Within HSE06 hybrid DFT, SnSi2 (I4_1/amd) (under biaxial strain of -2.25% in the (001) plane) is found to have a computed direct band gap of 0.718 eV.
BeOsSn (I4mm) was studied in HSE06 hybrid DFT, where its computed direct band gap equals 1.593 eV.
Hf2SnSe6 (P-3m1) (+0.5% biaxial strain in the (0001) plane) was studied in N12-SX, where its computed direct band gap equals 1.835 eV.
ZnMgTe2 (P-4m2) was studied in HSE06 hybrid DFT, where its computed direct band gap equals 2.492 eV.
Within LDA (VWN), Pb2CsF5 (I4/mmm) (-0.8% [100] uniaxial strain) is found to have a computed direct band gap of 3.542 eV.
AuCaSrSb (F-43m) was studied in evGW0@r²SCAN, where its computed direct band gap equals 0.816 eV.
AlB2N3 (I-4m2) (under biaxial strain of +0.75% in the (110) plane) was studied in PBEsol+D3(BJ), where its computed direct band gap equals 3.477 eV.
Within evGW0@PBEsol, YNaSSe (R3m) is found to have a computed direct band gap of 4.384 eV.